[HSE06 on r²SCAN geometries] non-crystalline InGaZnO4 formed by cooling at 270 kelvin per picosecond, O atom (bonded to 1 In, 2 Ga and 1 Zn; 3.88 Å from the defect) at interstitial H (charge -1; as a hydroxyl; nearest metals Zn at 2.4 Å, Ga at 2.4 Å, Ga at 2.8 Å, Ga at 3.4 Å and Ga at 3.6 Å) (remark: such values missed their lab check; a learned potential made the glass; metals trap two of the electrons, and in HSE06 such forms are almost never as stable as charge +1; includes a lasting rearrangement of the glass): C_Q(¹⁷O) = -2.97 MHz
[LAK on r²SCAN geometries] a-InGaZnO (In:Ga:Zn = 2:1:1), O atom (bonded to 2 In and 2 Zn at 2.02 to 2.15 Å), defect-free, melt-quenched sample 5 (remark: such values missed their lab check; a learned potential made the glass): C_Q(¹⁷O) = 1.52 MHz